Computed values

Calculations on an ordered monolayer of the alkyne C12H5F17 (Si-H* + R-C≡CH → Si-CH=CHR*, R = 1H,1H,2H,2H-perfluorodecyl) on (2×1)-reconstructed Si(100) surface with each dimer atom capped by a single H (3.38 molecules per nm², 2 per cell) with rev-vdW-DF2 yield a total number of gauche linkages in the tails of 0 per cell, a mean number of surface anchoring bonds of 1 per molecule and an average C–Si bond length (molecule–surface) of 1.88 Å. With HSE06 on r2SCAN geometries, we obtain for an In atom (neighbours O at 2.06, 2.15, 2.23, 2.25, 2.27 and 2.33 Å; nearest metal Ga at 2.96 Å; 2.87 Å from the defect) at interstitial H (charge 0; as H on metal; nearest metals Zn at 1.7 Å, Ga at 2.2 Å, Ga at 2.7 Å, In at 2.9 Å and Zn at 3.2 Å) in InGaZnO4 (amorphous, quench rate = 3 K/ps) (remark: a learned potential made the glass; this method's Ga and In couplings were 30 to 70% too small in two measured radicals; the isotropic part lacks core polarization; this form is never the stable one in HSE06) a Fermi contact term for ¹¹⁵In of -42.7 MHz, a smallest-magnitude eigenvalue of the In-115 hyperfine matrix of -41.4 MHz, a principal value of A(¹¹⁵In) with the second-largest magnitude of -42.3 MHz and a ¹¹⁵In hyperfine coupling tensor principal component (largest in magnitude) of -44.4 MHz. Calculations on the reaction Ti(CH3CH(CH3)O)2* → Ti(CH3CH(CH3)O)(CH3C(CH3)O)* + H* on Si-terminated C49-TiSi2(021) (axes a < c < b) with RPBE//rev-vdW-DF2 (remark: this method puts whole depositions too far uphill; the surface itself rearranges) yield a surface reaction energy ΔE, each adsorbate in its own cell of -0.18 eV. With r2SCAN+rVV10//rev-vdW-DF2, we obtain for H atom transfer from adsorbed AlHCl2 to the Al-terminated Al3Ti(110) surface, leaving AlCl2* (remark: this method puts whole depositions too far uphill) a surface reaction energy ΔE, each adsorbate in its own cell of 0.05 eV. Calculations on an antiparallel bilayer of boron phosphide on WS2 in AbA Ac stacking (sites lettered from the bottom, anions in capitals, strained to a common lattice) with optB86b-vdW (remark: not checked against measurements; sensitive to the choice of valence shells) yield an energy relative to AbA Ba stacking of 24.99 meV per unit cell and an interlayer gap Δz between the interfacial atomic planes of 3.679 Å. Calculations on t-PbTi0.583Zr0.417O3, 180° domain wall, (100) wall plane (one random arrangement of 180 sites) with r2SCAN+rVV10 yield a unit-cell edge a of a single domain of 3.981 Å and a single-domain lattice constant c of 4.214 Å. Calculations on the etch reaction ZnO(s) + 2 CF3COOH(g) → Zn(CF3COO)2(g) + H2O(g) of periodic bulk crystal of ZnO in P63mc with RPBE//r2SCAN+rVV10 (remark: only r2SCAN+rVV10 has a lab check's verdict) yield a total reaction energy per atom removed of 0.22 eV. With PBE0-D3(BJ)//ωB97X-D3(BJ), we obtain for the gas-phase reaction Ti(N(CH3)2)4 + C6H5OH → Ti(OC6H5)(N(CH3)2)3 + HN(CH3)2 (second reactant: a molecular model of a phenolic hydroxyl; surface modeled: an oxidised carbon mask, or a resist) (remark: not checked against measurements) an activation enthalpy at 298 K relative to the separated reactants on the singlet surface of -25.8 kJ mol⁻¹. With ωB97M-V/SMD//B3LYP-D4 with 12 explicit outer waters, we obtain for the aqueous [Ni(H3SiO4)2(H2O)4] complex (octahedral, triplet, ligand bound by 1 O and 1 OH, protonated at O ×5 and coordinated O; ligand, in any protonation state: silicate) a Σq_IAO(outer H2O) of 0.14 e. Calculations on the reaction Al(HCOO)3* → Al vacancy + Al(HCOO)3(g) at a top Al atom (originally bonded to 4 F and 2 O) on amorphous AlOF (in a rebuilt form of the surface, 1.39 nm² cell) with rev-vdW-DF2//r2SCAN+rVV10 (remark: not checked against measurements; a state may be metastable; one site of one small amorphous model) yield an energy to desorb the etch product of 4.55 eV. Calculations on an O atom (bonded to 3 In and 1 Zn at 1.98 to 2.28 Å) in non-crystalline In-Zn oxide of metal composition In:Zn = 1:1 (defect-free, quenched sample 1) with r2SCAN (remark: such values missed their lab check; a learned potential made the glass) yield an oxygen-17 quadrupolar coupling C_Q of 1.80 MHz and an EFG asymmetry parameter η of 0.87. Calculations on the SiH3O⁻ + SiCl2 fragmentation channel of gas-phase SiCl2(OSiH3)⁻ with ωB97M-V//ωB97X-D3(BJ) (remark: not checked against measurements) yield a 0 K dissociation energy of 3.24 eV. With LAK on r2SCAN geometries, we obtain for a Ga atom (bonded to 5 O; 3.97 Å from the defect) at an O vacancy (charge 0; the missing O was bonded to 2 Ga and 2 Zn; nearest metals Ga at 1.5 Å, Ga at 1.7 Å, Zn at 2.5 Å, Zn at 2.6 Å and Ga at 3.3 Å) in amorphous Ga-Zn oxide (Ga:Zn = 5:1) (remark: such values missed their lab check; a learned potential made the glass) a ⁷¹Ga quadrupolar coupling constant C_Q of 10.4 MHz. Calculations on RuSb in Pnma with r2SCAN + spin-orbit coupling (remark: not checked against measurements) yield a product of bulk resistivity and electron mean free path for current along a, with constant mean free path of 15.8 ×10⁻¹⁶ Ω m², a (ρ₀λ)_b, constant mean free path of 9.34 ×10⁻¹⁶ Ω m², a c-axis ρ₀λ figure of merit in the constant-mean-free-path approximation of 15.0 ×10⁻¹⁶ Ω m² and a product of bulk resistivity and electron mean free path, averaged over current directions, with constant mean free path of 12.7 ×10⁻¹⁶ Ω m². Calculations on Ir_Ru in B2 AlRu in Pm-3m with PBEsol (remark: not checked against measurements) yield a triply degenerate eigenvalue of the elastic dipole tensor (> 0 for dilatation of the crystal) of 0.2 eV. With ωB97M-V/SMD//B3LYP-D4 with no outer waters, we obtain for the aqueous conversion of [Ru(P2O7)(H2O)4]⁻ (octahedral, doublet, ligand bound by 2 phosphoryl O) to [Ru(HP2O7)(OH)(H2O)3]⁻ (octahedral, doublet, ligand bound by 2 phosphoryl O, protonated at phosphoryl O) (balanced by liquid water; ligand, in any protonation state: pyrophosphate) (remark: not checked against measurements) a standard Gibbs energy difference (products − reactants) at 25 °C of -4.0 kJ mol⁻¹.